At the rev-vdW-DF2 level, Mo4SeTe7 (Pm) (-0.8% biaxial strain in the (001) plane) shows a unit-cell parameter a of 6.020 Å, a cell length b of 3.476 Å, a unit cell dimension c of 14.04 Å, a calculated density of 7.665 g/cm^3, a mean nearest-neighbour (NN) spacing of 2.680 Å and a distance from selenium to the closest atom in its first coordination shell of 2.550 Å.